Task: estimate the PET-OMat-S (machine-learned potential) result for cubic TiCo (space group Pm-3m) (-1.2% axial strain in the [111] direction).
Answer: V/N 13 Å³ per atom

Q: What does rev-vdW-DF2 give for rhombohedral Bi4SSeTe4 (space group R3m)?
A: The V/N is 32 Å³ per atom.